Q: What does LDA on r2SCAN+rVV10 geometries give for a vacuum-separated HfO2 (010) slab containing 2 cation planes and constructed from the non-centrosymmetric orthorhombic structure (space group Pca2_1) (polarization along c, H2O adsorbed on both sides, 2 per side per 26 Å² surface cell) (remark: not checked against measurements; sensitive to the arrangement of H)?
A: The magnitude of the vacuum-level step across the film is 0.00 eV.

Q: What does r2SCAN+rVV10 give for a vacuum-separated Hf0.5Zr0.5O2 (110) slab containing 8 cation planes and constructed from the non-centrosymmetric orthorhombic structure (space group Pca2_1) (polarization along the c axis, alternating Hf/Zr layers, coverage of 1 HF per 37 Å² on each surface) (remark: not checked against measurements; sensitive to the arrangement of H)?
A: The magnitude of the vacuum-level step across the film is 0.00 eV and the ionisation energy change ΔIE from the bare film (bulk band-edge reference, two-face average) is 1.44 eV.